Simulation summary

[hybrid DFT (HSE06)] ordered Sn₀.₅Ge₀.₅Se, atomically thin sheet: calculated band gap = 1.25 eV
[DFT (PBE)] MoReS₄ (space group #51): calculated band gap = 0.00 eV
[DFT (PBE)] Sc7InN8 (space group P2/m), +3% biaxial strain in the (001) plane: lattice constant a = 5.731 Å, lattice constant b = 3.313 Å, lattice constant c = 10.51 Å, density = 4.579 g/cm³, mean distance to the nearest neighbour = 2.283 Å, shortest distance from N to its first shell of neighbours = 2.242 Å
[DFT (PBE)] ordered Sc₀.₆₂₅Al₀.₃₇₅N (space group #156): calculated band gap = 2.95 eV
[GW (G₀W₀@PBE)] Sc₂GaN₃ (space group #164): calculated smallest direct gap = 3.055 eV
[hybrid DFT (HSE06)] cubic strontium titanate (space group #221), +2% biaxial strain parallel to (111): calculated band gap = 3.00 eV; vs experiment: unstrained SrTiO3 (Pm-3m): band gap = 3.2 eV (bulk)
[DFT (PBE)] 2H-tin disulfide (remark: doubtful: it includes the strain energy of another functional's geometry): formation energy = -0.35 eV/atom; vs experiment: formation enthalpy = -167 kJ/mol (298 K)
[WC] CsICl2 (space group R-3m), +4.5% shear strain between [0001] and [1-100]: calculated smallest direct gap = 2.433 eV